Calculations on rhombohedral AlYN2 (R-3m) with LDA yield an incompressibility of 205 GPa. Calculations on tetragonal TiHfPb2O6 (I4/m) (uniaxially strained by +3% along [100]) with PBE yield a theoretical direct band gap of 2.303 eV. With PW91, we obtain for a sheet of NbCrSe4 (both in-plane lattice constants changed by +1.2%) a net magnetic moment μ of 0.48 Bohr magnetons per atom. With PET-MAD-S 1.6 (machine-learned potential), we obtain for trigonal MgPb2Se2Te (P-3m1) (+2.4% [0001] uniaxial strain, lateral dimensions fixed) a lowest ω_opt(Γ) (< 0 if imaginary) of 32.68 cm^-1.